[LAK] TiSiO4 (P21/c), (001) surface, 9.5 Å film (remark: doubtful: it includes the strain energy of another functional's geometry): surface energy γ = 1.28 J m⁻²
[PBEsol] BaAuAl2Ge(100) (I4mm), slab thickness = 11.1 Å: surface energy γ = 0.92 J m⁻²
[HSE06] Mg3Pt7(100) (C2/m), slab thickness = 20.8 Å (remark: doubtful: it includes the strain energy of another functional's geometry): surface energy γ = 1.51 J m⁻²
[SevenNet-0 (machine-learned potential)] Y2RhPd(110) (Fm-3m), slab thickness = 7.3 Å: surface energy γ = 0.91 J m⁻²
[HSE06] NbRhPt3(001) (Cmcm), slab thickness = 5.8 Å (remark: doubtful: it includes the strain energy of another functional's geometry): surface energy γ = 2.58 J m⁻²
[PET-OMat-S (machine-learned potential)] YMoO3(100) (Pnma), slab thickness = 8.8 Å (remark: not the ground state): surface energy γ = 1.46 J m⁻²
[r²SCAN+SOC] Sr2PtIn6(10-10) (P-3m1), slab thickness = 11.2 Å (remark: doubtful: it includes the strain energy of another functional's geometry): surface energy γ = 0.51 J m⁻²
[HSE06] ScNiGa2 (Cmcm), (001) surface, 12.8 Å film (remark: doubtful: it includes the strain energy of another functional's geometry): surface energy γ = 1.88 J m⁻²
[r2SCAN] Au6Ag5In(001) (Immm), slab thickness = 12.2 Å: surface energy γ = 1.06 J m⁻²
[HSE06] Sr2Ag (I4/mcm), (101) surface, 7.9 Å film (remark: doubtful: it includes the strain energy of another functional's geometry): surface energy γ = 0.40 J m⁻²
[HSE06] IrPd3As8(0001) (R-3), slab thickness = 6.9 Å (remark: doubtful: it includes the strain energy of another functional's geometry): surface energy γ = 1.41 J m⁻²
[r2SCAN] PtCuZn3(001) (C2/c), slab thickness = 4.3 Å: surface energy γ = 1.13 J m⁻²
[r2SCAN] VIrCuGa(110) (F-43m), slab thickness = 18.9 Å (remark: doubtful: the cells may be in different spin or electronic states, so their differences needn't come from the stated change): surface energy γ = 1.90 J m⁻²
[PBEsol] BaNb2O6(100) (Pbam), slab thickness = 9.1 Å: surface energy γ = 0.70 J m⁻²
[PBEsol] Ca3STe2(11-20) (P-3m1), slab thickness = 4.3 Å: surface energy γ = 0.58 J m⁻²
[vdW-DF-C09] HfPt2Si2(100) (I4/mmm), slab thickness = 7.9 Å (remark: doubtful: it includes the strain energy of another functional's geometry): surface energy γ = 1.86 J m⁻²
[r2SCAN] TiNbMoCo(010) (Imm2), slab thickness = 4.3 Å: surface energy γ = 2.12 J m⁻²
[r2SCAN] Cr4Ga(101) (I4/m), slab thickness = 7.9 Å: surface energy γ = 3.01 J m⁻²
[HSE06] WCo5Al4(101) (P4/mmm), slab thickness = 10.9 Å (remark: doubtful: it includes the strain energy of another functional's geometry): surface energy γ = 3.12 J m⁻²
[r²SCAN+SOC] HfTa5Mo4(101) (P4/mmm), slab thickness = 6.3 Å (remark: doubtful: it includes the strain energy of another functional's geometry): surface energy γ = 3.08 J m⁻²
[BLYP] CdO(111) (Pm-3n), slab thickness = 5.4 Å: surface energy γ = 0.58 J m⁻² [expt.: CdO (Fm-3m): mean surface energy = 0.5 J/m² (rough surface enthalpy from heat of dissolution of powder, heat of solution calorimetry)]
[r2SCAN] VCu2(10-10) (P6/mmm), slab thickness = 14.3 Å: surface energy γ = 2.62 J m⁻²
[HSE06] MnCo5Ga4 (P4/mmm), (110) surface, 6.0 Å film (remark: doubtful: it includes the strain energy of another functional's geometry): surface energy γ = 1.06 J m⁻²
[HISS+SOC] Cs2PoCl2Br4(101) (I4/mmm), slab thickness = 18.8 Å (remark: doubtful: it includes the strain energy of another functional's geometry): surface energy γ = 0.05 J m⁻²
[BEEF-vdW] TiVS3(100) (P21/m), slab thickness = 11.4 Å (remark: doubtful: it includes the strain energy of another functional's geometry): surface energy γ = 0.78 J m⁻²
[PBEsol] MoNi5(100) (Cmmm), slab thickness = 3.6 Å: surface energy γ = 2.74 J m⁻²
[r2SCAN] CdHg2Se2Te(100) (Cmc21), slab thickness = 19.8 Å: surface energy γ = 0.15 J m⁻²
[PET-MAD-S 1.6 (machine-learned potential)] Sc2RuZn2(110) (I4/mmm), slab thickness = 9.1 Å: surface energy γ = 1.51 J m⁻²
[r2SCAN] Ti4AlC2S(11-20) (P-6m2), slab thickness = 4.7 Å: surface energy γ = 2.45 J m⁻²
[PBEsol+U] AmOCl(101) (P4/nmm), slab thickness = 13.6 Å (remark: doubtful: it includes the strain energy of another functional's geometry): surface energy γ = 0.91 J m⁻²
[r2SCAN] Nb5V (C2/m), (100) surface, 14.5 Å film: surface energy γ = 2.29 J m⁻²
[SOGGA] Ru2PtNi (R3m), (11-20) surface, 6.7 Å film (remark: doubtful: it includes the strain energy of another functional's geometry): surface energy γ = 2.97 J m⁻²